Q: What does SevenNet-0 (machine-learned potential) give for Ag2In (Cmcm, #63) (-1.5% (001) biaxial strain)?
A: The softest optical mode frequency at q = 0 (negative if unstable) is 40.28 cm⁻¹.

Task: estimate the PET-OMat-S (machine-learned potential) result for InGa3Al2P6 (P3m1, #156).
Answer: softest optical mode frequency at q = 0 (negative if unstable) 44.08 cm⁻¹, average κL at 300 K 29.79 W/(m·K), lattice thermal conductivity κ⊥ (normal to c) at 300 K 35.02 W/(m·K), c-axis phonon thermal conductivity κph at T = 300 K 19.32 W/(m·K) and average κL at 300 K (isotopically pure) 30.35 W/(m·K)

Q: What does PBEsol give for BaMg2Cu2 (I4/mmm, #139) (+1.5% strain applied along the [001] axis)?
A: The softest optical mode frequency at q = 0 (negative if unstable) is 96.14 cm⁻¹.

Q: What does PET-OMat-S (machine-learned potential) give for Mo2Cu3Ni (P-6m2, #187) (using the Mo2Ru3Ni cell parameters)?
A: The softest optical mode frequency at q = 0 (negative if unstable) is 60.64 cm⁻¹.

Q: What does HSE06 give for L21 TiCu2Al?
A: The softest optical mode frequency at q = 0 (negative if unstable) is 146.5 cm⁻¹.

Q: What does LDA give for Ca3PBr3 (Pm-3m, #221) (-1.5% strain applied along the [001] axis)?
A: The softest optical mode frequency at q = 0 (negative if unstable) is 31.91 cm⁻¹.

Task: estimate the MACE-MPA-0 (machine-learned potential) result for MgHg5ZnTe7 (R3m, #160).
Answer: softest optical mode frequency at q = 0 (negative if unstable) 14.15 cm⁻¹

Task: estimate the PBEsol result for CdLaSn (P63/mmc, #194).
Answer: softest optical mode frequency at q = 0 (negative if unstable) 11.12 cm⁻¹